Q: What does LAK + Boltzmann transport with a constant mean free path give for YPtGe2 in Immm (r2SCAN structure, axes a < b < c) (remark: not checked against measurements)?
A: The transverse ordinary magnetoresistance Δρ/ρ0 (three-axis mean, B × mean free path = 100 T·nm) is 3.0 %, the transverse ordinary magnetoresistance Δρ/ρ0 (three-axis mean, B × mean free path = 1000 T·nm) is 64 %, the longitudinal Lorentz-force magnetoresistance Δρ/ρ0 (three-axis mean, B × mean free path = 100 T nm) is 1.4 % and the longitudinal Lorentz-force magnetoresistance Δρ/ρ0 (three-axis mean, B × mean free path = 1000 T nm) is 24 %.